Calculated properties

r²SCAN run on Zr₈O₂N₃(100) [No. 12] finished: electron work function = 4.29 eV
r²SCAN run on D03 Ta₃W(111) finished: electron work function = 3.90 eV
r²SCAN+rVV10 run on Nb₃Sb₂Te₅(100) [No. 217] finished: electron work function = 4.82 eV
r²SCAN run on CoSb3 [Im-3], (100) surface, no spin finished: electron work function = 4.68 eV
LDA run on GaZr₆N₃(201̄) [No. 11] finished: electron work function = 4.20 eV
r²SCAN run on Zr3As [P42/n], (211) surface finished: electron work function = 3.81 eV
GGA-PBEsol run on Ta₃W₂(107) [No. 139] finished: electron work function = 4.52 eV
r²SCAN+rVV10 run on Pt₂BiSb(112̄0) [No. 187] finished: electron work function = 4.56 eV
r²SCAN run on Cu6Ge [R-3m], (01-12) surface finished: electron work function = 4.44 eV
r²SCAN run on antiperovskite Mn₃RhN(310) [No. 221] finished: electron work function = 3.91 eV
r²SCAN run on Ni2Si [Pnma], (101) surface, no spin finished: electron work function = 4.95 eV [measured: Ni2Si (Pnma): work function 4.9 eV]
r²SCAN run on YGa₆(201) [No. 125] finished: electron work function = 4.22 eV
r²SCAN run on Mg3RhIn [Cmcm], (132) surface finished: electron work function = 3.91 eV
r²SCAN+rVV10 run on Zr₂NiAl₃(112̄0) [No. 166] finished: electron work function = 4.23 eV
r²SCAN run on Sr₃InO(210) [No. 221] finished: electron work function = 2.64 eV
r²SCAN+rVV10 run on BaTaO₃(210) [No. 221] finished: electron work function = 2.23 eV
r²SCAN run on Ni₃Pd₄(001) [No. 12] finished: electron work function = 4.70 eV
r²SCAN run on Hf₂ReB₂(301) [No. 127] finished: electron work function = 3.91 eV
RPBE run on HgSn₃SbAs(210) [No. 11] finished: electron work function = 3.90 eV
LDA run on Lu2Ni2Al [Immm], (011) surface, no spin finished: electron work function = 3.45 eV
r²SCAN+rVV10 run on MgAu₇(110) [No. 225] finished: electron work function = 4.84 eV
GGA-PBEsol run on Ti₄Nb₃Mo₂(2̄11) [No. 2] finished: electron work function = 4.52 eV
r²SCAN run on Li3Ag3Sn2 [R3m], (11-20) surface finished: electron work function = 4.09 eV
r²SCAN run on NbPd₂Pt(100) [No. 59] finished: electron work function = 4.80 eV
r²SCAN run on A15 Ta₃Sb(211) finished: electron work function = 3.82 eV
r²SCAN run on CuPdS₂(101) [No. 12] finished: electron work function = 5.70 eV
r²SCAN run on Zr3N [P6322], (30-31) surface finished: electron work function = 3.04 eV
r²SCAN run on Zr₂Ni₇(021) [No. 12], treated as non-magnetic finished: electron work function = 4.24 eV
r²SCAN run on TiV₂Mo(112) [No. 71] finished: electron work function = 4.53 eV
r²SCAN run on LaPt₃Al₂(303̄1) [No. 191] finished: electron work function = 3.94 eV
r²SCAN run on Dy3U2Ru4 [I4/mmm], (109) surface finished: electron work function = 3.51 eV
r²SCAN run on Sc₅VRu₆(132) [No. 65] finished: electron work function = 4.09 eV